DFT results

tetragonal OSW (P4/nmm) / PET-OMat-S (machine-learned potential) / stiffness matrix element C11 241.9 GPa / stiffness matrix element C12 57.97 GPa / stiffness matrix element C13 -3.85 GPa / stiffness matrix element C33 35.25 GPa / stiffness matrix element C44 -17.61 GPa
Y2CrNiGe4 (Amm2) / DFT-PBEsol (remark: not the ground state) / lowest q = 0 optical phonon frequency ν$_{opt}$ (minus sign if imaginary) 50.86 cm⁻¹
Rb2TeBr2Cl2I2 (C2/m) / evGW0@r2SCAN / calculated lowest direct bandgap 3.946 eV
HgZnSe2 (Cm) / Stillinger-Weber (force field) / volume 25.3 A^3/atom
trigonal As$_2$Pb$_2$Po$_2$S$_3$ (P$\bar{3}$m1) / rVV10 / arithmetic mean of the Voigt and Reuss shear moduli 22.68 GPa / E$_{Hill}$ 58.21 GPa / stiffness matrix element C11 86.00 GPa / stiffness matrix element C12 27.95 GPa / stiffness matrix element C13 31.02 GPa / stiffness matrix element C33 57.10 GPa
tetragonal AgAuCo$_4$Y$_6$ (I4/mmm) / GAM / DOS within ~0.4 eV of E$_F$ 0.929 states/eV per atom / DOS spin polarization near E$_F$ -24.69 % / largest single-site spin moment (m$_{max}$) 1.229 μB
monoclinic AsCdP (C2), at 2 GPa / DFT-r2SCAN / calculated band gap 0.00 eV
Ga7NP6 (I-4m2) / DFT-HSE06 / calculated band gap 1.68 eV
monoclinic Mn$_2$RhSe$_4$ (C2/m), spins up-up-down / WC / largest single-site spin moment (m$_{max}$) 2.794 μB / ΔE vs. the calculation with initially parallel spins 13.31 meV per Mn atom
trigonal ordered PbMgS$_{0.5}$Se$_{1.5}$ (P3m1) / PET-OMAD-S (machine-learned potential) / formation enthalpy -0.74 eV per atom
monoclinic C$_{28}$H$_{22}$O$_2$S$_4$ (P2$_1$/c), at 1.5 GPa / HSE06+D3(BJ) (remark: doubtful: the cell isn't fully relaxed) / calculated band gap 1.67 eV
CdHg3Zn3Te7 (R3m), +1.2% biaxial strain in the (0001) plane / SG4 / volume 32.0 A^3/atom
bcc chromium metal, -0.5% biaxial strain in the (001) plane / DFT-PBEsol / DOS within ~0.2 eV of E$_F$ 0.691 states/eV per atom / average band velocity magnitude at E$_F$ 5.326 10⁵ m/s / E(ε) − E(0) 1.316 meV per atom / direction-averaged in-plane stress σ$_{ip}$ (positive for tension) -2.966 GPa
tetragonal AlGaPt$_2$Sr (I$\bar{4}$m2) / MACE-MPA-0 (machine-learned potential) / bulk elastic modulus 81 GPa
FeIr2Al4 (P42/mmc) / WC (remark: doubtful: it includes the strain energy of another functional's geometry) / formation enthalpy -0.63 eV per atom
AgCu2Al (Pm), -1.2% uniaxial strain along [010] / PET-OMAD-S (machine-learned potential) / E(ε) − E(0) 0.421 meV per atom / tension-positive uniaxial stress -0.887 GPa
GdPt3Ge (P4mm) / DFT-HSE06 / stiffness matrix element C13 90.60 GPa / stiffness matrix element C33 217.2 GPa / stiffness matrix element C44 43.58 GPa / largest single-site spin moment (m$_{max}$) 7.084 μB / Poisson's ratio (Voigt–Reuss–Hill average) 0.311 / v$_L$ (polycrystal) 3.830 km/s
trigonal Cd$_3$Hg$_3$S$_2$Te$_4$ (P3m1) / Stillinger-Weber (force field) / arithmetic mean of the Voigt and Reuss shear moduli 19.82 GPa / E$_{Hill}$ 52.29 GPa / stiffness matrix element C11 75.57 GPa / stiffness matrix element C12 35.82 GPa / stiffness matrix element C13 32.44 GPa / stiffness matrix element C33 81.13 GPa
rhombohedral ordered Mg$_{0.4}$Cd$_{0.6}$S$_{0.6}$Te$_{0.4}$ (R3m) / DFT (LDA) (remark: doubtful: the gap is so narrow that the bands may be inverted) / orientationally averaged effective hole mass (harmonic average) 0.254 m₀
tetragonal Ni$_2$ReRh$_5$ (I4/mmm) / DFT-PBEsol / volume 13.0 A^3/atom
hexagonal palladium silicide, -1% biaxial strain in the (11-20) plane / DFT (LDA) / calculated band gap 0.00 eV; vs expt.: unstrained Pd2Si (P-62m): band gap = 0 eV (a metal, no gap)
orthorhombic ReV (Imma), on the lattice of VCr / DFT-PBEsol / v$_t$ (polycrystal) 3.604 km/s / θ$_D$ from elastic constants 525.4 K
tetragonal carbon diselenide (P4$_2$/mnm), at 1 GPa / r2SCAN+D3(BJ) (remark: without LO-TO splitting) / top zone-centre optical mode 1302 cm⁻¹
HfTiVSe6 (Cm), -3% uniaxial strain along [010] / r2SCAN+D3(BJ) / net magnetization 0.15 μB per atom